wurtzite GaN [P63mc], Li on Ga's site next to Mn on Ga's site, charge +1, spin 1/2, about Cs symmetry, nucleus: Ga with 4 N at 1.93 to 1.95 Å, 5.19 Å from the atom with the most spin / PBEsol on HSE06 geometries (remark: the ground state is unsure; may not be the lowest state of this charge; may be spin-contaminated) / nuclear quadrupole coupling constant (NQCC) of gallium-69: 9.53 MHz / Voronoi spin population of the atom: 0.000 electrons
TiO₂ [I4₁/amd], anatase structure, in shear on (001) along [010], other stresses relaxed / HSE06 on r2SCAN geometries (remark: the same calculation in r2SCAN missed its lab check; in r2SCAN an instability sets in before the peak) / theoretical shear strength estimated at the r2SCAN peak-stress strain: 7.53 GPa